Within SCAN+rVV10, ordered PbCuCrTe0.5S2.5 (Pm, #6) (remark: doubtful: the gap is so narrow that the bands may be inverted) is found to have a hole mass (harmonic mean over directions) of 1.646 m_e.
Within DFT-r2SCAN, CuZr3P (Cmcm, #63) is found to have a volume of 19.7 Å³/atom.
CuPd2Zr (I4/mmm, #139) was studied in DFT-HSE06, where its density of states within about 0.2 eV of the Fermi level equals 0.322 states/eV per atom and its mean Fermi velocity equals 6.420 10⁵ m/s.
Co4Nb2Si3 (P-3m1, #164) (on the lattice of Nb2Co4Al3) was studied in DFT-HSE06, where its density of states within about 0.2 eV of the Fermi level equals 0.159 states/eV per atom, its spin polarisation near the Fermi level equals -4.50 % and its largest spin moment on one atom equals 1.671 μB.
Zn2Ir2TiScMg2 (P-4m2, #115) was studied in SOGGA, where its volume equals 15.5 Å³/atom.
HT-PtTiGe was studied in PET-OMat-S (machine-learned potential) (remark: without LO-TO splitting), where its top optical phonon equals 288 cm-1.
In6N2P3As (P3m1, #156) was studied in LAK, where its calculated band gap equals 0.00 eV.
Within r2SCAN0, In4GeO4 (Cmc21) is found to have a calculated band gap of 2.53 eV.
Within DFT-PBEsol, VCa3N3 (Cmcm, #63) (remark: doubtful) is found to have a hole mass (harmonic mean over directions) of 1.064 m_e.
Within HSE06+D3, GeCl3F3Si (C2/m, #12) (at 3 GPa) is found to have a longest distance from Si to its first shell of neighbours of 1.998 Å and a change in volume of -20.01 %.
Within DFT-PBEsol, SbAs3Te6 (P21/m, #11) (+1.2% biaxial strain in the (001) plane) (remark: doubtful: it relaxed to a cell whose proportions differ from the given one's by over 8%) is found to have a volume of 29.8 Å³/atom.
Within r2SCAN+D3(BJ), Nb5Se2 (I4/mmm, #139) is found to have a volume of 18.6 Å³/atom.